First-principles data

harmonic transition-state theory on RPBE//rev-vdW-DF2 gives the reaction MoCp2Cl2* → MoCpCl2* + (Cp)* on Mo(110) precovered with 9.1 NH per nm² (1.75 nm² cell) (remark: the layer rearranges into a higher form than its reference, and a lower one may exist; an adsorbed state may be short-lived; the layer has a lower arrangement that the search missed; only an estimate, as no saddle converged; may be too fast, as any rise to the separated fragments isn't counted; the reactant is unbound in this method, so this means little) a log10 of the rate constant of the forward reaction in s⁻¹ at 200 °C of 0.0, a log10 of the rate constant of the forward reaction in s⁻¹ at 300 °C of 2.1 and a log10 of the rate constant of the forward reaction in s⁻¹ at 400 °C of 3.6. harmonic transition-state theory on optB88-vdW//rev-vdW-DF2 gives the decomposition of surface-bound CH3CH2CH2CH2 to surface-bound CH3CH2CHCH2 and hydrogen adatom on Rh(100) (remark: the same calculation in rev-vdW-DF2 missed its lab check on barriers) a log10 of the rate constant of the forward reaction in s⁻¹ at 200 °C of 11.1, a log10 of the rate constant of the forward reaction in s⁻¹ at 300 °C of 11.4, a log10 of the rate constant of the forward reaction in s⁻¹ at 400 °C of 11.6 and a lg(k_rev/s⁻¹) at 300 °C, site-normalised, unit coverages of 7.0. harmonic transition-state theory on r²SCAN+rVV10//rev-vdW-DF2 gives the reaction CH3CH(CH3)OH* → CH3CH(CH2)OH* + H* on Ir(111) precovered with 7.8 CO per nm² (1.03 nm² cell) (remark: the same calculation in rev-vdW-DF2 missed its lab check on clean surfaces' barriers; the layer rearranges into a higher form than its reference, and a lower one may exist; may be too fast, as any rise to the separated fragments isn't counted) a log10 of the rate constant of the forward reaction in s⁻¹ at 200 °C of 3.3, a log10 of the rate constant of the forward reaction in s⁻¹ at 300 °C of 4.9, a log10 of the rate constant of the forward reaction in s⁻¹ at 400 °C of 6.0 and a decadic logarithm of the reactive sticking coefficient at 300 °C in the absence of blocking by the layer of -6.3. harmonic transition-state theory on r²SCAN+rVV10//rev-vdW-DF2 predicts that the surface step AlH(CH3)2Cl* → AlH(CH3)Cl* + CH3* on aluminum/copper-terminated θ-CuAl2(101) (remark: the same calculation in rev-vdW-DF2 missed its lab check on barriers; a bond is so stretched that an adsorbate may be little more than its pieces; the barrier may be far too high, as the path may not begin at the reactant's lowest pose) has a log10 of the rate constant of the forward reaction in s⁻¹ at 200 °C of 0.7, a log10 of the rate constant of the forward reaction in s⁻¹ at 300 °C of 2.7 and a log10 of the rate constant of the forward reaction in s⁻¹ at 400 °C of 4.2.